Computed values

the reaction Rh(EtCp)(chd)* → Rh(cyclo[C(CHCH3)CHCHCHCH])(chd)* + H* on Rh(211) precovered with 7.9 NH per nm², 1.78 nm² cell, chd: 1,3-cyclohexadiene by r²SCAN+rVV10//rev-vdW-DF2 (remark: the same calculation in rev-vdW-DF2 missed its lab check on clean surfaces' barriers; the slab's lower magnetic state isn't used) → activation barrier from the adsorbed reactant 1.59 eV, energy of the transition state relative to the gas-phase reactant 0.20 eV